Computed values

dinickel boride (101)/Ca3AsN (100) | r2SCAN+rVV10 with HSE06 band edges (remark: this method failed a lab check: a barrier's change between two metals on one substrate) | φBn: 1.24 eV | φBp: 0.39 eV
F-43m CdSe(110) on F-43m CdS(110) | HSE06 (remark: this method missed its lab check) | conduction band offset of CdSe with respect to CdS: -0.10 eV
dinickel silicide (100) deposited on Ca2ZnN2 (001) | r2SCAN+rVV10 (remark: this method failed a lab check: work of separation) | ideal work of separation: 2.16 J/m2
NbPtSi/β-Ga2O3 (001) contact | r2SCAN with HSE06 band edges (remark: this method failed its lab check) | φBn: 0.43 eV | φBp: 3.76 eV
Ni3Sn4/gallium nitride (000-1) contact | r2SCAN with HSE06 band edges (remark: this method failed its lab check) | φBn: 1.44 eV | φBp: 1.72 eV
P6/mmm La10Si8O3(10-10) on C2/c SnNb2O6(100) | r2SCAN+rVV10 (remark: this method failed a lab check: work of separation) | ideal work of separation: 2.53 J/m2
Pnma ZrGe(110) on Fm-3m LiBr(100) | r2SCAN+rVV10 (remark: this method failed a lab check: work of separation) | ideal work of separation: 0.42 J/m2
Pm-3m YPt3(110) on P63/mmc SrIn2P2(10-10) | r2SCAN+rVV10 | closest atomic contact across the interface: 2.19 Å | interface dipole potential: 1.71 eV
calcium fluoride (110) deposited on iridium oxide (100) | r2SCAN+rVV10 (remark: this method missed its lab check) | out-of-plane high-frequency dielectric constant of the film: 2.21
tin monosulfide (100) deposited on CuNbO3 (021) | r2SCAN+rVV10 | ideal work of separation: 0.38 J/m2 | closest atomic contact across the interface: 2.35 Å | interface dipole potential: -0.76 eV
V3B4 (001)/AlGaN2 (010) [wurtzite (10-10)] | r2SCAN+rVV10 with HSE06 band edges (remark: this method failed a lab check: a barrier's change between two metals on one substrate) | φBn: 2.03 eV | φBp: 2.36 eV
a-HfO2 covered by crystalline Ta3Tc, with 2 interfacial O atoms per nm² | r²SCAN (remark: a learned potential made the glass; this method failed its lab check) | effective work function of the metal on the dielectric: 3.871 eV
I-42d AgGaSe2(101) on I-42d ZnSnAs2(101) | r2SCAN+rVV10 with HSE06 band edges (remark: this method missed its lab check) | valence band offset of AgGaSe2 with respect to ZnSnAs2: -1.07 eV | conduction band offset of AgGaSe2 with respect to ZnSnAs2: -0.33 eV
aluminum (001) in contact with magnesium oxide (001) | r2SCAN+rVV10 | vertical distance across the interface: 2.71 Å
P-1 Nb2Se9(001) on Fd-3m ZnFe2O4(100) | r2SCAN+rVV10 with HSE06 band edges | valence band offset of Nb2Se9 with respect to ZnFe2O4: 1.65 eV | conduction band offset of Nb2Se9 with respect to ZnFe2O4: 0.25 eV
strontium cyanamide (11-20) deposited on magnesium molybdate (010) | r2SCAN+rVV10 | ideal work of separation: 0.70 J/m2 | closest atomic contact across the interface: 2.17 Å | interface dipole potential: -1.08 eV